Simulation summary

amorphous GeSe<sub>2</sub> network, one H2O molecule, at one cell's lowest site, centred 2.76 Å from the nearest atom of the undisturbed glass, closest contact H to Se 2.35 Å, at rest / r2SCAN+rVV10 (remark: a learned potential made the glass) / ω<sub>harm</sub> of the guest (7th highest mode, fixed host) 210 cm⁻¹ / ω<sub>harm</sub> of the guest (8th highest mode, fixed host) 160 cm⁻¹ / ω<sub>harm</sub> of the guest (9th highest mode, fixed host) 90 cm⁻¹
the reaction Al(dmap)I* → Al(dmap)* + I* on Al/Cu-terminated η2-CuAl(001) (axes b < c < a), dmap: 1-dimethylamino-2-propoxide / rev-vdW-DF2 (remark: this method puts whole depositions too far uphill) / energy change of the surface reaction, each species adsorbed on its own 0.03 eV
Bi on W's site in amorphous W36Si14N50, mean over sites / PBEsol on r2SCAN geometries (remark: not checked against measurements; a learned potential made the glass; some hops don't start from their lowest state; sites were chosen for an easy hop of the host's atom) / E<sub>m</sub> into a neighbouring V_W 1.02 eV
the aqueous cleavage of the Si-N bond of Si(NHSiH3)(OH)2-NHSiH3 (a cluster model of silicon nitride) by water (helped by H3PO4), 3 further explicit waters, etchant at 1 mol/L, associative path / ωB97M-V/SMD//B3LYP-D4 (remark: this method missed its lab check; another of the molecules may react from a side branch more easily; ωB97M-V's Si-N barriers are far below those from measured etch rates) / gas-phase electronic energy term in the Gibbs free energy barrier ΔG‡ at 25 °C -39.1 kJ mol⁻¹ / implicit solvation term in ΔG‡ (25 °C) 9.7 kJ mol⁻¹ / ZPE part of the Gibbs barrier (25 °C) 18.7 kJ mol⁻¹ / finite-temperature enthalpy correction to the Gibbs free energy barrier (without ZPVE) at 25 °C -4.2 kJ mol⁻¹ / ΔG‡ − ΔH‡ at 25 °C (entropic term, −TΔS‡) 65.8 kJ mol⁻¹
gas-phase dissociative electron attachment e⁻ + MnCpF → MnF⁻ + Cp / CCSD(T)//ωB97X-D3(BJ) (remark: not checked against measurements) / thermochemical threshold at 0 K 2.17 eV
clean NiSi(010) surface (indexed in Pnma with b as the shortest axis), C atom (bonded to 3 H and Al; one of 2 alike) of intact adsorbed AlHMe2, coverage 0.89 per nm² / PBEsol ΔSCF on r2SCAN+rVV10 geometries (remark: not checked against measurements; the thin slab distorts; the surface is metastable, as it has a lower form; partly dissociated, with a bond stretched by over 18%; at best metastable, as a reacted form is lower) / core-level C 1s binding-energy shift (relative to C bonded to 3 H and Al in gaseous AlHMe2, after adding the adsorbate-free surface's work function) -1.74 eV
clean (10-10)-oriented AlN surface, N atom (bonded to 2 C and Hf, and to Al of the surface; one of 3 alike) of intact adsorbed Hf(NEtMe)4, coverage 0.59 per nm² / r2SCAN on r2SCAN+rVV10 geometries (remark: partly dissociated, with a bond stretched by over 18%; at best metastable, as a reacted form is lower) / Bader atomic charge q(N) in the electronic ground state -1.43 e / QTAIM charge of N in the presence of the core hole, including the hole's charge -1.29 e / gain in QTAIM electron population of the adsorbate due to the core hole (exaggerates the charge transfer) 0.18 / highest minus lowest initial-state N 1s core-level shift (CLS) among like atoms 0.36 eV
unfunctionalized RuAl(110), ordered monolayer of the thiol C18H38S (R-SH → RS* + ½ H2, R = octadecyl), 3.19 molecules per nm², 2 per cell / r2SCAN+rVV10 on rev-vdW-DF2 geometries (remark: not checked against measurements; r2SCAN+rVV10's magnetism here may be an artefact) / reaction energy per molecule relative to the uncoated surface and gas-phase molecules (negative = favorable) -3.72 eV / work function of the surface without the monolayer 4.82 eV
amorphous form of Ga<sub>2</sub>O<sub>3</sub>, O atom (bonded to 3 Ga; 2.85 Å from the defect) at interstitial H (charge +1; as a hydroxyl; nearest metals Ga at 2.3 Å, Ga at 2.3 Å, Ga at 2.5 Å, Ga at 2.5 Å and Ga at 3.1 Å) / HSE06 on r2SCAN geometries (remark: such values missed their lab check; a learned potential made the glass) / nuclear quadrupole coupling constant C_Q of ¹⁷O -4.30 MHz
2H-WSe<sub>2</sub>, Cl<sub>Se</sub>-N<sub>Se</sub> pair, 2H polytype, at the measured lattice, charge 0, C3v symmetry, local vibrational mode: the 3rd highest of 3, mostly of atoms other than the defect's N and Cl, in a phonon gap / r²SCAN / kinetic energy fraction of the mode localized on the larger contributor of the 2 W neighbors at 1.99 Å from the defect N 0.22 / kinetic energy fraction of the mode localized on the smaller contributor of the 2 W neighbors at 1.99 Å from the defect N 0.21 / kinetic energy fraction of the mode localized on a W neighbor at 2.00 Å from the defect N 0.20 / fractional contribution of the defect's nitrogen atom to the kinetic energy of the mode 0.02
reaction Si3H8* → SiH3SiH2* + SiH3* on Ni-terminated δ-Ni2Si(100) (axes b < a < c) precovered with 5.7 CO per nm², 1.05 nm² cell / harmonic transition-state theory on optB88-vdW//rev-vdW-DF2 (remark: the same calculation in rev-vdW-DF2 missed its lab check on clean surfaces' barriers; the layer rearranges into a higher form than its reference, and a lower one may exist; it may split as it lands; the barrier may be too high, as the path starts above the reactants' lowest state) / log10 of the forward rate constant in s⁻¹ at 200 °C 0.8 / log10 of the forward rate constant in s⁻¹ at 300 °C 2.7 / log10 of the forward rate constant in s⁻¹ at 400 °C 4.0
Hf<sub>0.5</sub>Zr<sub>0.5</sub>O<sub>2</sub>/SiO<sub>2</sub> bilayer on (001) silicon, Si atom (bonded to 4 Si at 2.34 to 2.35 Å; 2.7 Å from the defect's centre; 7.1 Å into the Si from the Si/SiO2 interface at the channel's lower face) at interstitial H (charge -1; 7.4 Å into the Si from the Si/SiO2 interface at the channel's lower face) in a stack / PBEsol ΔSCF on HSE06 geometries (remark: atoms' shifts narrowly missed their lab check; one small model of the interface; the frozen core made Si's shifts 12% too large in test molecules) / ΔBE(Si 2p) vs. the interior mean of defect-free Si -0.35 eV / initial-state contribution to the Si 2p core-level shift relative to the mean line position inside the defect-free Si -0.31 eV / final-state contribution to the Si 2p core-level shift relative to the mean line inside defect-free Si -0.04 eV